Crystal  Space group  Method  Remark  Result
titanium orthosilicate (TiSiO4)  #216  DFT (PBEsol)  -  polycrystalline Poisson's ratio ν (Hill average) 0.398; polycrystalline longitudinal sound velocity 8.932 km/s; transverse wave speed cT in a polycrystalline solid 3.684 km/s; Debye temperature ΘD from the average sound velocity 452.8 K
SnHfO4  #113  DFT (PBEsol)  doubtful: two programs disagree under PBEsol  polycrystalline Poisson's ratio ν (Hill average) 0.302; polycrystalline longitudinal sound velocity 6.424 km/s